intermediate of the gas-phase ligand exchange MoO2(acac)2 + BH3 → MoH(O)2(acac) + BH2OC(CH3)(CHC(CH3)(O)), singlet, with both the old and the new bonds; acac: acetylacetonate by ωB97M-V//ωB97X-D3(BJ) (remark: not checked against measurements) => enthalpy at 298 K relative to the separated reactants -38.2 kJ/mol
intermediate in the gas-phase formation of Rh(C2H5)3 and Zn(C2H5)Cl from Rh(C2H5)2Cl and Zn(C2H5)2 via ligand exchange, singlet state, off-pathway, with both old and new bonds present by ωB97M-V//ωB97X-D3(BJ) (remark: not checked against measurements) => enthalpy at 298 K relative to the separated reactants -81.5 kJ/mol
the product complex of the gas-phase ligand exchange Ti(CH3CH(CH3)O)4 + Al(CH3)3 → Ti(CH3CH(CH3)O)3(CH3) + Al(CH3CH(CH3)O)(CH3)2, singlet by r²SCAN-D4//ωB97X-D3(BJ) (remark: not checked against measurements) => enthalpy at 298 K relative to the separated reactants -163.3 kJ/mol
prereaction complex for gas-phase formation of Al(CH3)(NH2)2 and CH4 from Al(CH3)2(NH2) and NH3 by protonolysis, singlet state by ωB97M-V//ωB97X-D3(BJ) (remark: not checked against measurements) => enthalpy at 298 K relative to the separated reactants -82.5 kJ/mol